{"compound": "Ti₃VC₄", "space_group": "R-3m", "method": "r2SCAN", "density [g/cm^3]": 5.14, "signed distance to the hull of all other phases (positive above) [meV atom⁻¹]": 12, "cohesive energy [eV/atom]": 7.02, "Fermi-level density of states [per eV per atom]": 0.29}
{"compound": "VW₂Co", "space_group": "P4/mmm", "method": "PBEsol", "density [g/cm^3]": 14.57, "signed distance to the hull of all other phases (positive above) [meV atom⁻¹]": 222, "Fermi-level density of states [per eV per atom]": 0.71}
{"compound": "η-carbide-type Ti₄Ni₂O", "method": "r2SCAN", "density [g/cm^3]": 6.01, "signed distance to the hull of all other phases (positive above) [meV atom⁻¹]": -66, "cohesive energy [eV/atom]": 5.56, "Fermi-level density of states [per eV per atom]": 0.64}
{"compound": "Ca₂HfGeO₆", "space_group": "R3", "method": "r2SCAN", "density [g/cm^3]": 5.67, "signed distance to the hull of all other phases (positive above) [meV atom⁻¹]": 98, "cohesive energy [eV/atom]": 6.15}
{"compound": "Ge2Si2O7", "space_group": "C2/c", "method": "r2SCAN", "density [g/cm^3]": 3.12, "signed distance to the hull of all other phases (positive above) [meV atom⁻¹]": 71, "cohesive energy [eV/atom]": 5.68}
{"compound": "D03 Fe₃Ga", "method": "r2SCAN", "density [g/cm^3]": 8.10, "signed distance to the hull of all other phases (positive above) [meV atom⁻¹]": 65, "cohesive energy [eV/atom]": 4.27, "Fermi-level density of states [per eV per atom]": 1.19}
{"compound": "Hf4Zr2O11", "space_group": "P-1", "method": "r2SCAN", "density [g/cm^3]": 8.54, "cohesive energy [eV/atom]": 7.62}
{"compound": "V₂CoOs", "space_group": "P4/mmm", "method": "r2SCAN", "density [g/cm^3]": 11.35, "signed distance to the hull of all other phases (positive above) [meV atom⁻¹]": 46, "cohesive energy [eV/atom]": 5.83, "Fermi-level density of states [per eV per atom]": 0.72}
{"compound": "Ba₄As₂Br", "space_group": "I-42d", "method": "r²SCAN+rVV10", "density [g/cm^3]": 5.28, "signed distance to the hull of all other phases (positive above) [meV atom⁻¹]": 59, "cohesive energy [eV/atom]": 3.88, "Fermi-level density of states [per eV per atom]": 0.57}
{"compound": "Y₅C₂Te₃", "space_group": "P-6m2", "method": "r²SCAN+rVV10", "density [g/cm^3]": 6.01, "signed distance to the hull of all other phases (positive above) [meV atom⁻¹]": 18, "cohesive energy [eV/atom]": 5.66, "Fermi-level density of states [per eV per atom]": 0.19}
{"compound": "NiTi₂Te₆", "space_group": "P-3m1", "method": "r2SCAN", "density [g/cm^3]": 6.30, "signed distance to the hull of all other phases (positive above) [meV atom⁻¹]": 7, "cohesive energy [eV/atom]": 3.69, "Fermi-level density of states [per eV per atom]": 0.48}
{"compound": "ordered Ir₂ZnGa₀.₅Al₀.₅", "space_group": "P4/mmm", "method": "r2SCAN", "density [g/cm^3]": 15.29, "signed distance to the hull of all other phases (positive above) [meV atom⁻¹]": 2, "cohesive energy [eV/atom]": 5.28}
{"compound": "Cu₂Mg₇S₈", "space_group": "P-3m1", "method": "r2SCAN", "density [g/cm^3]": 3.17, "cohesive energy [eV/atom]": 3.93}
{"compound": "cubic ZrC", "observed": "density 6.7 g/cm³ (fcc), cohesive energy 1530 kJ/mol (B1)", "method": "r2SCAN", "density [g/cm^3]": 6.56, "signed distance to the hull of all other phases (positive above) [meV atom⁻¹]": -65, "cohesive energy [eV/atom]": 7.65, "Fermi-level density of states [per eV per atom]": 0.13}
{"compound": "Ta2Nb10SnC4P7", "space_group": "P-6m2", "method": "r2SCAN", "density [g/cm^3]": 7.84, "signed distance to the hull of all other phases (positive above) [meV atom⁻¹]": 24, "cohesive energy [eV/atom]": 6.63, "Fermi-level density of states [per eV per atom]": 0.31}
{"compound": "ZnCr₄Se₃S", "space_group": "P-31m", "method": "r2SCAN", "density [g/cm^3]": 5.53, "signed distance to the hull of all other phases (positive above) [meV atom⁻¹]": 165, "cohesive energy [eV/atom]": 3.43, "Fermi-level density of states [per eV per atom]": 0.33}
{"compound": "Sr₉In₃O₂", "space_group": "P-3m1", "method": "r2SCAN", "density [g/cm^3]": 4.37, "signed distance to the hull of all other phases (positive above) [meV atom⁻¹]": 30, "cohesive energy [eV/atom]": 3.19, "Fermi-level density of states [per eV per atom]": 0.63}
{"compound": "ScTi₃V₄Mo₄B₈C₄", "space_group": "Amm2", "method": "PBEsol", "density [g/cm^3]": 6.31, "signed distance to the hull of all other phases (positive above) [meV atom⁻¹]": 28, "Fermi-level density of states [per eV per atom]": 0.49}
{"compound": "Pd₄Al₉O₁₆", "space_group": "P-3m1", "method": "r2SCAN", "density [g/cm^3]": 5.36, "signed distance to the hull of all other phases (positive above) [meV atom⁻¹]": 83, "cohesive energy [eV/atom]": 5.84, "Fermi-level density of states [per eV per atom]": 0.22}
{"compound": "Ti₉Zn₃Ga₂C₄", "space_group": "P-6m2", "method": "r2SCAN", "density [g/cm^3]": 5.36, "signed distance to the hull of all other phases (positive above) [meV atom⁻¹]": 86, "cohesive energy [eV/atom]": 5.23, "Fermi-level density of states [per eV per atom]": 0.44}
{"compound": "Mg2Zr2N", "space_group": "P-3m1", "method": "vdW-DF-cx", "density [g/cm^3]": 4.33, "signed distance to the hull of all other phases (positive above) [meV atom⁻¹]": 32, "Fermi-level density of states [per eV per atom]": 0.58}
{"compound": "Mg(BF4)2", "space_group": "P4/nnc", "method": "r2SCAN", "density [g/cm^3]": 2.63, "signed distance to the hull of all other phases (positive above) [meV atom⁻¹]": 49, "cohesive energy [eV/atom]": 5.16}
{"compound": "Y3C5", "space_group": "P4/mmm", "method": "r2SCAN", "density [g/cm^3]": 4.53, "signed distance to the hull of all other phases (positive above) [meV atom⁻¹]": 93, "cohesive energy [eV/atom]": 6.67, "Fermi-level density of states [per eV per atom]": 0.19}
{"compound": "Li₄TeO₅", "space_group": "I4/m", "method": "r2SCAN", "density [g/cm^3]": 4.25, "signed distance to the hull of all other phases (positive above) [meV atom⁻¹]": 23, "cohesive energy [eV/atom]": 4.16}